1. hexagonal La2O3 (space group P-3m1), substitutional Si on the La site paired with a La-site vacancy, net charge -2, C1 with pseudo-Cs symmetry: RPBE at r2SCAN's lattice mean Si–O distance (defect Si to 4 O neighbours) 1.669 Å
2. ferroelectric orthorhombic HfO2, substitutional Si on the Hf site paired with substitutional Sr on the Hf site, defect charge -2, C1 point symmetry: RPBE at r2SCAN's lattice mean Si–O distance (defect Si to 4 O neighbours) 1.698 Å
3. monoclinic ZrO2 (space group P21/c), Al on Zr's site next to Si on Zr's site, charge -1, C1 symmetry: RPBE at r2SCAN's lattice mean Si–O distance over 4 neighbors of the defect Si atom in a 72-site cell with one k-point 1.671 Å, mean Al–O distance over 2 neighbors of the defect Al atom in a 72-site cell with one k-point 1.901 Å
4. ZrHfO4 (space group Pc), substitutional Si on the Hf site paired with the O self-interstitial, orthorhombic (polar), (001) planes occupied alternately by Hf and Zr, defect charge -2, O site with CN = 3, C1 local symmetry: PBEsol at r2SCAN's lattice mean Si–O distance (defect Si to 4 O neighbours) 1.693 Å